Calculated properties

Ca$_{3}$Co$_{8}$B$_{6}$ (Fmmm, No. 69); r2SCAN; shear modulus 111 GPa; elastic modulus (E) 275 GPa; Poisson's ratio (μ) 0.24; crystal density 5.85 g/cm3; bulk modulus B 178 GPa; universal elastic anisotropy index 0.11
MgC2S2O6F6 (R-3); r2SCAN+rVV10; O quadrupolar coupling constant C$_{Q}$ (absolute value) 7.80 MHz; highest ν$_{NQR}$(O) 2.32 MHz; V$_{zz}$(F) 27.7 ×10²¹ V/m²; F quadrupolar asymmetry parameter η$_{Q}$ 0.02